Simulation summary

V₅Pt (space group C2/m, monoclinic) / HSE06 / lowest optical phonon frequency at Γ (imaginary shown as negative) 140.5 1/cm
Ag₂P₂O₇ (space group C2/m, monoclinic) / PBEsol / DOS within ~0.4 eV of EF 0.304 states/eV per atom / Voigt–Reuss–Hill shear modulus 30.03 GPa / Young's modulus (Voigt–Reuss–Hill average) 79.34 GPa / ν (Hill average) 0.321 / aggregate compressional wave velocity VP 4.963 km/s / isotropic aggregate VS 2.547 km/s
BaCN2 (space group R-3m) / r2SCAN / volume per atom 20.4 Å3/atom
ScIr₂Ga (space group Fm-3m, cubic), +1% biaxial strain in the (110) plane / SevenNet-l3i5 (machine-learned potential) (remark: without LO-TO splitting) / highest optical phonon frequency at Γ 227 1/cm